- N on O's site in amorphous InGaZnO4, at an O site originally bonded to Ga at 2.02 Å, In at 2.11 Å, In at 2.16 Å, In at 2.29 Å: HSE06 (relaxed in HSE06) (remark: a learned potential made the glass; not checked against measurements, and a related check on crystals missed; the RPA puts such levels lower in energy; one site in one model; includes a lasting rearrangement of the glass) charge-state transition level (+1/-1) under the CBM 0.99 eV